According to r2SCAN+rVV10, one Ne atom in ZrSiO$_4$ (amorphous) (at one cell's bottleneck, in a ring of 3 Zr, 2 Si and 5 O atoms, centred 1.99 Å from the nearest atom of the undisturbed glass, closest contact Ne to O 2.25 Å) (remark: a learned potential made the glass) has a length of the hop over the barrier of 2.5 Å, a largest net move of an atom of the glass in the hop over the barrier of 0.5 Å, a barrier of that single hop from its shallower side (at coarser settings) of 0.17 eV and a barrier of that single hop from its deeper side (at coarser settings) of 0.40 eV. At the r²SCAN level, cleavage through a sheet of O on Si sites in the (111) plane of CoSi2 in Fm-3m (fluorite-type structure, 2.05 O per nm² or 1 per 4 primitive cells of the plane, neutral cell, cut between atomic planes 1.53 Å apart, with Si outermost on both sides, with O in the crystal before cleaving) (remark: r2SCAN probably overstates the clean faces' magnetism) shows a Bader charge of O of -1.39 e, a shortest O-Si distance of 1.667 Å and an expansion normal to the sheet of -0.02 Å. At the rev-vdW-DF2 level, the band of the antisymmetric Hf-O stretch of O bonded to four Hf (mixed with the Hf-O stretch of OH bonded to two Hf; one mode per cell) at the reacting site after the step O-HfCl3* + H2O → O-HfCl2(OH)* + HCl (earlier: HfCl4 binds at O-H and loses Cl as HCl) on hydroxylated m-HfO$_2$($\bar{1}$11) surface (OH coverage: 2.3 nm⁻² terminal, 2.3 nm⁻² bridging) (1.3 nm² supercell) (remark: such values missed their lab check in r2SCAN+rVV10; the product may have lower forms; less sure, as it couples to atoms that were held) shows a harmonic wavenumber of 504 cm-1. At the r2SCAN on r2SCAN+rVV10 geometries level, a surface Si atom (bonded to 3 N, and to Cl of the adsorbate; 0.3 Å below the adsorbate-free surface's top heavy atom) beside reacted SiHCl3 (split into Cl2HSi (on N and Si) and Cl (on Si)) on pristine (0001) facet of β-phase Si$_3$N$_4$ (surface coverage 0.67 nm⁻²) (remark: the surface is metastable, as it has a lower form; other products may be lower) shows a Bader charge of Si (ground state) of 2.97 e and a Bader charge of Si (with the core hole, counting its charge) of 2.74 e. According to optB86b-vdW on r2SCAN geometries, Os in solid solution in IrO$_2$ (iridium oxide) in P4$_2$/mnm (chemical-potential range limited by precipitation of the pure elements or by vacancies forming spontaneously, without other compounds as competing phases) (remark: the same calculation in r2SCAN missed its lab check) has an equilibrium activation energy of diffusion by Ir vacancies, from its most stable site (Ir-rich) of 7.59 eV and an equilibrium activation energy of diffusion by Ir vacancies, from its most stable site (O-rich) of 4.75 eV. At the HSE level, S at an interstitial site (S$_{\mathrm{i}}$) in wurtzite ZnO in P6$_3$mc (in the energetically most favorable arrangement on its migration route) (remark: a rival form or path lies close; not checked against measurements) shows a relaxation volume (charge +2, Fermi level at the valence band top) of 29.2 Å³ and a relaxation volume (charge +2, Fermi level at the conduction band bottom) of 34.3 Å³. At the r2SCAN+rVV10 level, the reaction Si-H + NH3 → Si-NH2 + H2 of one molecule with one Si-H bond in hydrogenated amorphous silicon, with 10% H (modelled as H12Si108) (at one 1.51 Å bond picked for a low product, with the attacked Si bonded to 1 H and 3 Si, and the leaving H to 1 Si) (remark: not checked against measurements; a learned potential made the glass; some cells of the glass have a lower form) shows an energy of the molecule beside the bond before it reacts (relative to the free gas and the empty glass) of -0.01 eV. At the r2SCAN-D4//ωB97X-D3(BJ) level, the gas-phase ion-pair formation e⁻ + Mo(C2Me2)(CO)5 → Mo(C2Me2)(CO)4⁻ + CO⁺ + e⁻ (C2Me2: 2-butyne) (remark: not checked against measurements) shows a thermochemical threshold energy at 0 K of 13.90 eV. At the r2SCAN on r2SCAN+rVV10 geometries level, a C atom (in C2H6NSb; bonded to 3 H and N; one of 2 alike) of the adsorbed product of the step O-H* + O-Sb(NMe2)2* → (O)2Sb(NMe2)* + HNMe2 (earlier: Sb(NMe2)3 binds at O-H and loses NMe2 as HNMe2) on amorphous SiO$_2$ with 4.1 OH groups/nm² (surface coverage 0.69 nm⁻²) (remark: one small patch, and a learned potential made the glass; the surface is metastable, as it has a lower form; the product may have lower forms) shows a Bader charge of C (ground state) of 0.38 e and a range of the initial-state C 1s shifts over the like atoms (highest less lowest) of 0.15 eV. According to HSE06+D3(BJ)//r2SCAN+rVV10, the Pd_n cluster (n = 6) adsorbed on a 1T-phase SnS$_2$ monolayer (unreacted on the surface) (remark: the same calculation in r2SCAN+rVV10 missed its lab check; a larger cell may hold a lower, longer shape; rests on an intact structure that is metastable against reacting with the surface; the flat form isn't level) has an energy of the heaped or upright form less the flat-lying form of 1.09 eV. According to LC-ωPBE-D3(BJ)/SMD//B3LYP-D4, the breaking of the Ga-O bond by H$_3$PO$_4$(aq) in gallium silicate modeled as the cluster Ga(OH)$_2$(H$_2$O)-OSi(OH)$_3$ (pathway with the entering group first bound to the metal, at 1 M etchant with 3 more explicit waters) (remark: this method missed its lab check; the metal has fewer neighbors than in many solids, so may react far more easily than its film; the metal may hold too few waters; ωB97M-V's barriers on metals are below measured ones; forms with a further bridge, which can be much lower, were left out) has a Gibbs energy barrier at 25 °C (largest rise from the reactants or any minimum reached first) of 25.4 kJ/mol and a log10 of the Eyring rate per bond in s⁻¹ (25 °C, 1 mol/L of etchant) of 8.3. According to LAK on r2SCAN geometries, MgZnO$_2$ (Pmc21) with Ge replacing 6.25% of the Zn atoms, i.e. 1.3×10²¹ Ge atoms per cm³ (ordered-alloy crystal, periodically repeated neutral dopant, fixed undoped r2SCAN cell, mirror-only (m) site, no spin–orbit coupling) (remark: not checked against measurements; another form is close in energy, and other methods may prefer it; one dopant per cell can't show mixed charge states) has a number of free carriers per dopant in the host's bands of 0.00.